First-principles data

Within r²SCAN, Zr₄SbN₂S (P6̄m2, no. 187) is found to have an average volume of zirconium atoms by Bader partitioning of 13.5 Å³, an average volume of antimony atoms by Bader partitioning of 27.9 Å³, an average volume of nitrogen atoms by Bader partitioning of 13.1 Å³ and an average volume of sulfur atoms by Bader partitioning of 21.6 Å³. Within r2SCAN+U shifted to the HSE06 gap, Rb₂SrNiF₆ (Fm3̄m, no. 225) is found to have a long-wavelength limit of the optical refractive index n∞ of 1.48, an electronic dielectric constant of 2.19, an index of refraction n for 589 nm light of 1.49, a constringence of 88, an E_onset (direct absorption, α = 1/μm) of 6.78 eV and a calculated blueshift of the absorption onset from the bandgap of 0.26 eV. La₂PtSi₃ (Fmmm, no. 69) was studied in r²SCAN, where its minimum Si–Si interatomic distance equals 2.38 Å, its first-neighbor distance r(Pt–Si) equals 2.39 Å, its first-neighbor distance r(La–Si) equals 3.24 Å and its first-neighbor distance r(La–Pt) equals 3.27 Å. ZrOF2 (Pca21) was studied in r2SCAN + SOC, where its valence-band spin splitting equals 0.00 meV and its spin splitting ΔCB equals 13 meV.